First-principles data

- La-doped tetragonal (P42/nmc) Hf0.5Zr0.5O2 with La on 6.25% of cation sites and compensating vacancies on 1.56% of O sites, stress-free, one quasi-random Hf15Zr15La2O63 cell: r²SCAN+rVV10 (remark: not checked against measurements; the tetragonal cell is distorted, and is tetragonal only on average) shortest edge of the pseudocubic cell 5.109 Å, middle edge of the pseudocubic cell 5.117 Å, longest edge of the pseudocubic cell 5.203 Å
- Y-Nb co-doped m-HfO2 (P21/c), 6.25 cat% Y and 6.25 cat% Nb, clamped to the polar phase's (001) plane at +2% biaxial strain, in its own lowest orientation, one quasi-random Hf28Y2Nb2O64 cell: PBEsol (remark: not checked against measurements) shortest edge of the pseudocubic cell 5.124 Å, middle edge of the pseudocubic cell 5.130 Å, longest edge of the pseudocubic cell 5.341 Å
- La,Ti-codoped t-ZrO2 (P42/nmc) with 12.5% La and 6.25% Ti on the cation sublattice and 3.12% of O sites vacant for charge compensation, stress-free, one quasi-random Zr26La4Ti2O62 cell: PBEsol (remark: not checked against measurements; the tetragonal cell is distorted, and is tetragonal only on average) shortest edge of the pseudocubic cell 5.133 Å, middle edge of the pseudocubic cell 5.168 Å, longest edge of the pseudocubic cell 5.177 Å
- Al-doped tetragonal (P42/nmc) ZrO2 with Al on 12.5% of cation sites and compensating vacancies on 3.12% of O sites, stress-free, one quasi-random Zr28Al4O62 cell: r²SCAN+rVV10 (remark: not checked against measurements; the tetragonal cell is distorted, and is tetragonal only on average) shortest edge of the pseudocubic cell 5.047 Å, middle edge of the pseudocubic cell 5.078 Å, longest edge of the pseudocubic cell 5.155 Å
- bismuth-doped ZrO2, antipolar orthorhombic phase (Pbca), 12.5% of cation sites doped, 3.12% of oxygen sites vacant as compensation, stress-free, one quasi-random Zr28Bi4O62 cell: r2SCAN (remark: not checked against measurements) shortest edge of the pseudocubic cell 5.099 Å, middle edge of the pseudocubic cell 5.171 Å, longest edge of the pseudocubic cell 5.309 Å
- Lu+Ta co-substituted HfO2 with the tetragonal P42/nmc structure (cation-site fractions: 6.25% Lu, 6.25% Ta), stress-free, one quasi-random Hf28Lu2Ta2O64 cell: PBEsol (remark: not checked against measurements; the tetragonal cell is distorted, and is tetragonal only on average) shortest edge of the pseudocubic cell 5.062 Å, middle edge of the pseudocubic cell 5.064 Å, longest edge of the pseudocubic cell 5.175 Å
- monoclinic (P21/c) ZrO2 with Al on 6.25% of the cation sites, Y on 6.25% of the cation sites and compensating vacancies on 3.12% of the O sites, stress-free, one quasi-random Zr28Al2Y2O62 cell: r²SCAN+rVV10 (remark: not checked against measurements) shortest edge of the pseudocubic cell 5.163 Å, middle edge of the pseudocubic cell 5.200 Å, longest edge of the pseudocubic cell 5.303 Å
- barium-doped HfO2, antipolar orthorhombic phase (Pbca), 3.12% of cation sites doped, 1.56% of oxygen sites vacant as compensation, clamped to the polar phase's (001) plane at +3% biaxial strain, in its own lowest orientation, one quasi-random Hf31BaO63 cell: LDA (remark: not checked against measurements) shortest edge of the pseudocubic cell 4.842 Å, middle edge of the pseudocubic cell 5.128 Å, longest edge of the pseudocubic cell 5.358 Å
- monoclinic Hf0.5Zr0.5O2, space group P21/c, clamped to the polar phase's (111) plane at -2% biaxial strain, in its own lowest orientation, one quasi-random Hf16Zr16O64 cell: LDA (remark: not checked against measurements; the monoclinic phase is strongly distorted) shortest edge of the pseudocubic cell 4.996 Å, middle edge of the pseudocubic cell 5.113 Å, longest edge of the pseudocubic cell 5.293 Å
- monoclinic (P21/c) HfO2, clamped to the polar phase's (111) plane at -3% biaxial strain, in its own lowest orientation: PBEsol (remark: not checked against measurements; the monoclinic phase is strongly distorted) shortest edge of the pseudocubic cell 5.007 Å, middle edge of the pseudocubic cell 5.127 Å, longest edge of the pseudocubic cell 5.326 Å
- Sr-doped m-ZrO2 (P21/c), 3.12 cat% Sr, with 1.56% compensating O vacancies, clamped to the polar phase's (001) plane at -2% biaxial strain, in its own lowest orientation, one quasi-random Zr31SrO63 cell: r2SCAN (remark: not checked against measurements) shortest edge of the pseudocubic cell 4.976 Å, middle edge of the pseudocubic cell 5.191 Å, longest edge of the pseudocubic cell 5.407 Å
- Zn-doped tetragonal (P42/nmc) Hf0.5Zr0.5O2 with Zn on 6.25% of cation sites and compensating vacancies on 3.12% of O sites, stress-free, one quasi-random Hf15Zr15Zn2O62 cell: r²SCAN+rVV10 (remark: not checked against measurements) shortest edge of the pseudocubic cell 5.064 Å, middle edge of the pseudocubic cell 5.071 Å, longest edge of the pseudocubic cell 5.158 Å
- monoclinic (P21/c) Hf0.5Zr0.5O2 with La on 12.5% of the cation sites and compensating vacancies on 3.12% of the O sites, clamped to the polar phase's (001) plane at -2% biaxial strain, in its own lowest orientation, one quasi-random Hf14Zr14La4O62 cell: r²SCAN+rVV10 (remark: not checked against measurements) shortest edge of the pseudocubic cell 5.009 Å, middle edge of the pseudocubic cell 5.182 Å, longest edge of the pseudocubic cell 5.435 Å
- scandium-doped Hf0.5Zr0.5O2, antipolar orthorhombic phase (Pbca), 6.25% of cation sites doped, 1.56% of oxygen sites vacant as compensation, clamped to the polar phase's (001) plane at -1% biaxial strain, in its own lowest orientation, one quasi-random Hf15Zr15Sc2O63 cell: PBEsol (remark: not checked against measurements) shortest edge of the pseudocubic cell 4.984 Å, middle edge of the pseudocubic cell 5.094 Å, longest edge of the pseudocubic cell 5.181 Å
- antipolar orthorhombic (Pbca) HfO2 with Zr on 25% of the cation sites, with the dopants filling adjacent cation planes in turn, normal to the polar phase's c axis, stress-free, Hf24Zr8O64 cell: r2SCAN shortest edge of the pseudocubic cell 5.016 Å, middle edge of the pseudocubic cell 5.071 Å, longest edge of the pseudocubic cell 5.239 Å
- Ti-doped m-ZrO2 (P21/c), 12.5 cat% Ti, clamped to the polar phase's (111) plane at +2% biaxial strain, in its own lowest orientation, one quasi-random Zr28Ti4O64 cell: r2SCAN (remark: not checked against measurements) shortest edge of the pseudocubic cell 4.951 Å, middle edge of the pseudocubic cell 5.147 Å, longest edge of the pseudocubic cell 5.310 Å
- Sc-doped tetragonal (P42/nmc) HfO2 with Sc on 12.5% of cation sites and compensating vacancies on 3.12% of O sites, clamped to the polar phase's (111) plane at -2% biaxial strain, in its own lowest orientation, one quasi-random Hf28Sc4O62 cell: r2SCAN (remark: not checked against measurements; the tetragonal cell is distorted, and is tetragonal only on average) shortest edge of the pseudocubic cell 5.063 Å, middle edge of the pseudocubic cell 5.068 Å, longest edge of the pseudocubic cell 5.147 Å
- Y+Nb co-substituted HfO2 with the tetragonal P42/nmc structure (cation-site fractions: 6.25% Y, 6.25% Nb), stress-free, one quasi-random Hf28Y2Nb2O64 cell: HSE06 (remark: not checked against measurements; the tetragonal cell is distorted, and is tetragonal only on average) shortest edge of the pseudocubic cell 5.079 Å, middle edge of the pseudocubic cell 5.092 Å, longest edge of the pseudocubic cell 5.198 Å
- Ga-doped m-Hf0.5Zr0.5O2 (P21/c), 18.8 cat% Ga, with 4.69% compensating O vacancies, stress-free, one quasi-random Hf13Zr13Ga6O61 cell: r²SCAN+rVV10 (remark: not checked against measurements) shortest edge of the pseudocubic cell 5.093 Å, middle edge of the pseudocubic cell 5.123 Å, longest edge of the pseudocubic cell 5.275 Å
- In-doped tetragonal (P42/nmc) HfO2 with In on 6.25% of cation sites and compensating vacancies on 1.56% of O sites, clamped to the polar phase's (111) plane at -2% biaxial strain, in its own lowest orientation, one quasi-random Hf30In2O63 cell: r2SCAN (remark: not checked against measurements; the tetragonal cell is distorted, and is tetragonal only on average) shortest edge of the pseudocubic cell 5.125 Å, middle edge of the pseudocubic cell 5.129 Å, longest edge of the pseudocubic cell 5.284 Å
- tetragonal (P42/nmc) HfO2 with Sn on 6.25% of the cation sites and uncompensated vacancies on 1.56% of the O sites, stress-free, one quasi-random Hf30Sn2O63 cell: LDA (remark: not checked against measurements; the tetragonal cell is distorted, and is tetragonal only on average) shortest edge of the pseudocubic cell 5.019 Å, middle edge of the pseudocubic cell 5.025 Å, longest edge of the pseudocubic cell 5.120 Å
- polar orthorhombic (Pca21) ZrO2 with Y on 6.25% of the cation sites and compensating vacancies on 1.56% of the O sites, clamped to the polar phase's (001) plane at -2% biaxial strain, in its own lowest orientation, one quasi-random Zr30Y2O63 cell: LDA (remark: not checked against measurements) shortest edge of the pseudocubic cell 4.931 Å, middle edge of the pseudocubic cell 5.116 Å, longest edge of the pseudocubic cell 5.247 Å
- t-ZrO2 (space group P42/nmc) with 3.12% Sn on cation sites and 1.56% uncompensated V_O per O site, stress-free, one quasi-random Zr31SnO63 cell: r2SCAN (remark: not checked against measurements) shortest edge of the pseudocubic cell 5.095 Å, middle edge of the pseudocubic cell 5.095 Å, longest edge of the pseudocubic cell 5.233 Å
- Sb-doped m-Hf0.5Zr0.5O2 (P21/c), 12.5 cat% Sb, with 3.12% compensating O vacancies, stress-free, one quasi-random Hf14Zr14Sb4O62 cell: LDA (remark: not checked against measurements) shortest edge of the pseudocubic cell 5.111 Å, middle edge of the pseudocubic cell 5.148 Å, longest edge of the pseudocubic cell 5.313 Å
- Ba-doped tetragonal (P42/nmc) HfO2 with Ba on 6.25% of cation sites and compensating vacancies on 3.12% of O sites, clamped to the polar phase's (001) plane at 0% biaxial strain, in its own lowest orientation, one quasi-random Hf30Ba2O62 cell: PBEsol (remark: not checked against measurements; the tetragonal cell is distorted, and is tetragonal only on average) shortest edge of the pseudocubic cell 5.016 Å, middle edge of the pseudocubic cell 5.104 Å, longest edge of the pseudocubic cell 5.273 Å
- calcium-doped ZrO2, antipolar orthorhombic phase (Pbca), 3.12% of cation sites doped, 1.56% of oxygen sites vacant as compensation, clamped to the polar phase's (001) plane at 0% biaxial strain, in its own lowest orientation, one quasi-random Zr31CaO63 cell: r²SCAN+rVV10 (remark: not checked against measurements) shortest edge of the pseudocubic cell 5.065 Å, middle edge of the pseudocubic cell 5.092 Å, longest edge of the pseudocubic cell 5.273 Å
- Er-doped m-HfO2 (P21/c), 18.8 cat% Er, with 4.69% compensating O vacancies, stress-free, one quasi-random Hf26Er6O61 cell: r²SCAN+rVV10 (remark: not checked against measurements) shortest edge of the pseudocubic cell 5.164 Å, middle edge of the pseudocubic cell 5.195 Å, longest edge of the pseudocubic cell 5.306 Å
- monoclinic (P21/c) Hf0.5Zr0.5O2 with Al on 12.5% of the cation sites and compensating vacancies on 3.12% of the O sites, clamped to the polar phase's (111) plane at 0% biaxial strain, in its own lowest orientation, one quasi-random Hf14Zr14Al4O62 cell: r²SCAN+rVV10 (remark: not checked against measurements; the monoclinic phase is strongly distorted) shortest edge of the pseudocubic cell 5.050 Å, middle edge of the pseudocubic cell 5.106 Å, longest edge of the pseudocubic cell 5.360 Å
- C-doped m-ZrO2 (P21/c), 3.12 cat% C, stress-free, one quasi-random Zr31CO64 cell: HSE06 (remark: not checked against measurements) shortest edge of the pseudocubic cell 5.165 Å, middle edge of the pseudocubic cell 5.185 Å, longest edge of the pseudocubic cell 5.329 Å
- magnesium-doped ZrO2, antipolar orthorhombic phase (Pbca), 3.12% of cation sites doped, 1.56% of oxygen sites vacant as compensation, clamped to the polar phase's (111) plane at +1% biaxial strain, in its own lowest orientation, one quasi-random Zr31MgO63 cell: r2SCAN (remark: not checked against measurements) shortest edge of the pseudocubic cell 5.077 Å, middle edge of the pseudocubic cell 5.124 Å, longest edge of the pseudocubic cell 5.298 Å
- Be-doped tetragonal (P42/nmc) HfO2 with Be on 3.12% of cation sites and compensating vacancies on 1.56% of O sites, clamped to the polar phase's (111) plane at +2% biaxial strain, in its own lowest orientation, one quasi-random Hf31BeO63 cell: PBEsol (remark: not checked against measurements; the tetragonal cell is distorted, and is tetragonal only on average) shortest edge of the pseudocubic cell 5.053 Å, middle edge of the pseudocubic cell 5.107 Å, longest edge of the pseudocubic cell 5.175 Å
- antipolar orthorhombic (Pbca) HfO2 with Al on 6.25% of the cation sites and compensating vacancies on 1.56% of the O sites, clamped to the polar phase's (111) plane at -2% biaxial strain, in its own lowest orientation, one quasi-random Hf30Al2O63 cell: PBEsol (remark: not checked against measurements) shortest edge of the pseudocubic cell 4.950 Å, middle edge of the pseudocubic cell 4.980 Å, longest edge of the pseudocubic cell 5.156 Å